compound; symmetry; method; result
ordered Mg0.5Zn0.5La; P4/mmm; hybrid DFT (HSE06); "C13 28.98 GPa; C33 49.53 GPa; C44 35.44 GPa; ν_H 0.256; polycrystalline longitudinal sound velocity 3.637 km s⁻¹; isotropic aggregate V_S 2.083 km s⁻¹"
LuNaPo2; R-3m; DFT-PBEsol; "C13 17.79 GPa; C33 41.10 GPa; C44 17.39 GPa; ν_H 0.248; polycrystalline longitudinal sound velocity 2.588 km s⁻¹; isotropic aggregate V_S 1.498 km s⁻¹"
CuPd2V; P4/mmm; vdW-DF3-opt1; "C13 159.2 GPa; C33 257.9 GPa; C44 104.1 GPa; ν_H 0.330; polycrystalline longitudinal sound velocity 5.420 km s⁻¹; isotropic aggregate V_S 2.733 km s⁻¹"
MgBeSe2; P-4m2; DFT-PBEsol; "C13 48.37 GPa; C33 100.5 GPa; C44 28.40 GPa; ν_H 0.317; polycrystalline longitudinal sound velocity 5.029 km s⁻¹; isotropic aggregate V_S 2.602 km s⁻¹"
GaAu2Sb; R-3m; DFT-PBEsol; "C13 90.00 GPa; C33 96.33 GPa; C44 37.99 GPa; free-carrier plasma energy averaged over all directions 8.883 eV; ab-plane unscreened plasma frequency 8.377 eV; Drude ħω_p (c-axis component) 9.817 eV"
Hf2GaC; R-3m; hybrid DFT (HSE06); "C13 69.13 GPa; C33 256.5 GPa; C44 90.22 GPa; ν_H 0.217; polycrystalline longitudinal sound velocity 4.995 km s⁻¹; isotropic aggregate V_S 3.003 km s⁻¹"
Rh3Ru; P4/mmm; DFT-PBEsol; "C13 210.0 GPa; C33 500.4 GPa; C44 224.4 GPa; free-carrier plasma energy averaged over all directions 8.935 eV; ab-plane unscreened plasma frequency 9.175 eV; Drude ħω_p (c-axis component) 8.435 eV"
SnPbNa2Cl6; R3; DFT-PBEsol; "C13 16.41 GPa; C33 23.94 GPa; C44 8.38 GPa; ν_H 0.367; polycrystalline longitudinal sound velocity 2.865 km s⁻¹; isotropic aggregate V_S 1.313 km s⁻¹"
Sc2GeC; R3m; hybrid DFT (HSE06); "C13 33.15 GPa; C33 257.9 GPa; C44 50.04 GPa; ν_H 0.232; polycrystalline longitudinal sound velocity 6.777 km s⁻¹; isotropic aggregate V_S 4.004 km s⁻¹"
Sr3CaN2Br2; R-3m; DFT-PBEsol; "C13 35.75 GPa; C33 93.17 GPa; C44 41.54 GPa; ν_H 0.234; polycrystalline longitudinal sound velocity 4.803 km s⁻¹; isotropic aggregate V_S 2.829 km s⁻¹"
Cu2AgMg; P4/mmm; DFT-PBEsol; "C13 95.34 GPa; C33 135.3 GPa; C44 66.95 GPa; free-carrier plasma energy averaged over all directions 8.603 eV; ab-plane unscreened plasma frequency 8.721 eV; Drude ħω_p (c-axis component) 8.363 eV"
NaLaTi2O6; R3; DFT (r2SCAN); "C13 76.25 GPa; C33 243.7 GPa; C44 45.51 GPa; ν_H 0.312; polycrystalline longitudinal sound velocity 6.885 km s⁻¹; isotropic aggregate V_S 3.596 km s⁻¹"
ordered Mg0.25Cd0.25Hg0.5S; I-42m; DFT-PBEsol; "C13 53.23 GPa; C33 69.75 GPa; C44 24.51 GPa; ν_H 0.373; polycrystalline longitudinal sound velocity 3.798 km s⁻¹; isotropic aggregate V_S 1.709 km s⁻¹"
RbKCdO2; I4mm; DFT-PBEsol; "C13 23.70 GPa; C33 82.67 GPa; C44 9.08 GPa; ν_H 0.309; polycrystalline longitudinal sound velocity 3.432 km s⁻¹; isotropic aggregate V_S 1.803 km s⁻¹"
MgNi2Al; P4/mmm; DFT-PBEsol; "C13 110.7 GPa; C33 134.6 GPa; C44 99.22 GPa; free-carrier plasma energy averaged over all directions 6.304 eV; ab-plane unscreened plasma frequency 6.148 eV; Drude ħω_p (c-axis component) 6.605 eV"
MgPbC2O6; R-3; HISS; "C13 62.85 GPa; C33 95.34 GPa; C44 33.09 GPa; ν_H 0.314; polycrystalline longitudinal sound velocity 5.353 km s⁻¹; isotropic aggregate V_S 2.789 km s⁻¹"